Crystal	Case	Functional	Remark	²⁹Si isotropic hyperfine coupling constant [MHz]	Anisotropic part b of the silicon-29 hyperfine interaction (where A∥ = a + 2b) [MHz]
c-Si	substitutional Zn dopant paired with a substitutional Te dopant, charge +1, spin 1/2, about Cs symmetry, nucleus: Si with 3 Si at 2.32 to 2.36 Å and 1 Zn at 2.39 Å, with the most spin, mean of 2 alike	PBEsol on HSE06 geometries	probably depends on the cell's size; the isotropic part lacks core polarization	-26.8	-11.7